Calculated properties

## the gas-phase dissociative electron attachment e⁻ + SiF3(NEt2) → SiF3 + NEt2⁻
ωB97M-V//ωB97X-D3(BJ) results
remark: not checked against measurements
thermodynamic threshold energy at 0 K: 3.90 eV

## a-InGaZnO4 at a low density of 5.53 g/cm³, O atom (bonded to 1 In, 1 Ga and 2 Zn; 3.42 Å from the defect) at an O vacancy (charge +2; the missing O was bonded to 1 Ga and 3 Zn; nearest metals Ga at 2.3 Å, Zn at 2.6 Å, Zn at 3.1 Å, Zn at 3.5 Å and Ga at 3.6 Å)
LAK on r2SCAN geometries results
remark: such values missed their lab check; a learned potential made the glass; the sign means little, as η is near 1
¹⁷O quadrupolar coupling constant C_Q: -2.15 MHz